crystal	system	method	normal stress (at 0% strain) [GPa]	normal stress (at 3% strain) [GPa]	normal stress (at 6% strain) [GPa]	normal stress (at 9% strain) [GPa]	normal stress (at 12% strain) [GPa]	normal stress (at 15% strain) [GPa]
Σ51 (551)[1-10] symmetric tilt grain boundary in fcc Cu	tension ⊥ GB, T = 0 K, fixed lateral cell, 48-site bicrystal, min. width 2.5 Å, GB–GB distance 12 Å, E_cut 450 eV, ε vs. clean bicrystal length, tension > 0	r2SCAN	-0.4	5.3	9.8	13.2	15.8	17.3